First-principles data

Within r2SCAN+rVV10, tetragonal As1 Sb1 U1 [P4/nmm, tetragonal] is found to have a total magnetic moment per atom of 0.00 μ_B/atom.

Within DFT-PBE, SiC [Pbca] is found to have a total magnetic moment per atom of 0.00 μ_B/atom.

Within DFT-HSE06, orthorhombic BaF2 [Pnma, orthorhombic] is found to have a total magnetic moment per atom of 0.00 μ_B/atom.

hexagonal O9 P3 Y1 [P-6c2, hexagonal] was studied in DFT-r2SCAN, where its total magnetic moment per atom equals 0.00 μ_B/atom.

orthorhombic Fe1 P2 Rb1 Zn1 [Cccm, orthorhombic] was studied in DFT-r2SCAN, where its total magnetic moment per atom equals 0.00 μ_B/atom.

Within DFT-r2SCAN, RbUO3 [Pm-3m] is found to have a total magnetic moment per atom of 0.00 μ_B/atom.

Within DFT-HSE06, Pb2MgF6 [I4/mmm] is found to have a total magnetic moment per atom of 0.00 μ_B/atom.

Within DFT-r2SCAN, rhombohedral As1 B1 Zr2 [R-3m, rhombohedral] is found to have a total magnetic moment per atom of 0.00 μ_B/atom.